Simulation summary

Within r2SCAN+rVV10, zinc beryllium sulfide (ZnBe2S3) (Fdd2) is found to have a density of 3.12 g/cm³, an energy above competing phases of 17 meV/atom and a cohesive energy of 4.24 eV/atom.
spinel magnesium scandium selenide (gap: HSE06, wavelength: 589, thickness: 500) was studied in r²SCAN, where its theoretical Kane energy of the transition across the least direct gap equals 0.07 eV.
rhombohedral Al4C3 (R-3m) was studied in perturbation theory (r2SCAN), where its electronic permittivity, as AMSET was given it equals 7.2.
intermetallic U3Ni3Sn4 (I-43d) (gap: HSE06) was studied in r2SCAN, with independent particles, where its thickness for an optical density of 3 at 193 nm equals 47 nm, its film's refractive index n at 193 nm equals 1.56 and its film's extinction coefficient k at 193 nm equals 2.29.
Within Boltzmann equation in r2SCAN+U, Mg4VO5 (I4/m) (remark: without scattering by spins) is found to have a lattice thermal conductivity in its worst direction at 300 K by the Boltzmann equation in r2SCAN+U of 33.12 W/(m K), a mean lattice thermal conductivity at 300 K by the Boltzmann equation in r2SCAN+U of 33.52 W/(m K) and a mean lattice thermal conductivity in r2SCAN+U at 300 K in grains of 20 nm of 10.5 W/(m K).
Within r²SCAN, the (11-24) surface plane of titanium oxide (Ti6O) (P-31c) is found to have a surface energy of 2.3 J/m2.
The (100) surface plane of magnesium aluminate spinel (Fd-3m) (different surface termination) was studied in r²SCAN (remark: may be polar), where its surface energy equals 2.5 J/m2. Measurements on MgAl2O4 (spinel, Fd-3m) find a mean surface energy of 1.8 J/m² (surface enthalpy, average over faces, derived indirectly, oxide melt solution calorimetry).
Cu2MnIn (Fm-3m) was studied in r²SCAN, where its shear modulus equals 37 GPa and its Young's modulus equals 101 GPa.
Within r²SCAN, calcium rhenium nitride (Ca4ReN4) (P-1) is found to have an energy of formation of -0.9 eV/atom.
Within r²SCAN, hafnium molybdenum oxide (HfMoO4) (C2/m) is found to have a volume of 11 Å³/atom.
Within GGA-PBEsol, the (100) surface of chalcopyrite ZnGeSb2 (I-42d) is found to have a surface energy of 0.6 J/m2.
AgGa2AsSe2 (I-4m2) was studied in r2SCAN+rVV10, where its lattice thermal conductivity in its best direction at 300 K by the Boltzmann equation in r2SCAN equals 2.23 W/(m K).
The (110) surface of CaLa2Sb2 (I4/mmm) was studied in r2SCAN+rVV10, where its surface energy equals 0.7 J/m2.
ZnInGeAs3 (Cm) was studied in r2SCAN+rVV10, where its density equals 5.47 g/cm³, its energy above competing phases equals 26 meV/atom, its cohesive energy equals 3.17 eV/atom and its states at Fermi level equals 0.00 per eV per atom.
Within r²SCAN, zirconium aluminum silicide (Zr2AlSi2) (P4/mbm) is found to have a density of 5.13 g/cm³, an energy above competing phases of 107 meV/atom, a cohesive energy of 5.55 eV/atom and a states at Fermi level of 0.74 per eV per atom.
Within r2SCAN with the gap of HSE06, with independent particles, mercury peroxide (HgO2) (Pbca) is found to have a highest principal long-wave refractive index of 2.43 and an energy of the single oscillator that stands for its dispersion of 5.5 eV.
BiSb3Te6 (R3m) was studied in AMSET without the carriers' screening of phonons (r2SCAN's bands fitted to HSE06's, with spin-orbit coupling), where its share of polar phonons in the pure crystal's scattering of electrons at 300 K equals 90 %, its ratio of the best axis's peak power factor with electrons at 300 K by AMSET to the worst axis's at that doping equals 12.3, its peak power factor with electrons at 300 K by AMSET along the best axis equals 11.4 μW/(cm K²), its conductivity with 10¹⁹ electrons per cm³ at 300 K by AMSET equals 378 S/cm and its mobility with 10¹⁹ electrons per cm³ at 300 K by AMSET equals 235 cm²/(V s).
The (21-31) surface of Tm3CrO6 (R-3) was studied in r²SCAN, where its surface energy equals 1.5 J/m2.
ordered Mg0.25Hg0.75S (P-43m) was studied in Boltzmann equation in r2SCAN+rVV10, where its mean width of the phonons, as a share of their frequency, at 300 K by the Boltzmann equation in r2SCAN equals 8.30 %.
Within r²SCAN, the (10-1) surface of Mg3WO6 (P21/c) is found to have a surface energy of 1.1 J/m2.
Within HSE06+D3, OsAl2 (I4/mmm) is found to have a theoretical band gap of 1.0 eV.
Within r2SCAN, harmonic, Ba3In2O5F2 (I4/mmm) is found to have a lowest optical phonon at Γ (negative if imaginary) by r2SCAN of 51 cm⁻¹, a highest phonon at Γ without the LO shift by r2SCAN of 683 cm⁻¹, a lowest phonon among the waves that double the cell (negative if imaginary) by r2SCAN of -53 cm⁻¹, a most imaginary phonon (negative, or 0 if there is none) by r2SCAN of -53 cm⁻¹ and a top of the phonon spectrum by r2SCAN of 705 cm⁻¹.
Within Boltzmann equation in r2SCAN+rVV10, ordered Mg0.75Cd0.25Se (Pmn2_1) (temperature: 300) is found to have a mean lattice thermal conductivity at 300 K by the Boltzmann equation in r2SCAN of 6.04 W/(m K), a lattice thermal conductivity in r2SCAN with dispersion forces at 300 K in the worst direction of 5.39 W/(m K), a ratio of the best direction's lattice thermal conductivity to the worst's at 300 K by the Boltzmann equation in r2SCAN of 1.23, a mean width of the phonons, as a share of their frequency, at 300 K by the Boltzmann equation in r2SCAN of 0.94 % and a share of the lattice thermal conductivity that is tunnelling between modes at 300 K by the Boltzmann equation in r2SCAN of 1.83 %.
Within HSE, lanthanum molybdenum oxide (LaMoO4) (P2_1/c) (nonmagnetic calculation) is found to have an energy of formation of -2.6 eV/atom.